First-principles data

- reaction Si2H6* → 2 SiH3* on Co/Si-terminated CoSi(100) precovered with 0.6 iPr-dad per nm², 1.56 nm² cell, iPr-dad: 1,4-diisopropyl-1,4-diazabutadiene: r2SCAN+rVV10//rev-vdW-DF2 (remark: the same calculation in rev-vdW-DF2 missed its lab check on clean surfaces' barriers; it may split as it lands; the slab's lower magnetic state isn't used) forward activation barrier from the adsorbed reactant 0.87 eV
- CH₃CCH₃_ads → CH₃CCH₂_ads + H_ads on aluminum-terminated Ni₂Al₃(101̄1): RPBE//rev-vdW-DF2 forward activation barrier from the adsorbed reactant 1.17 eV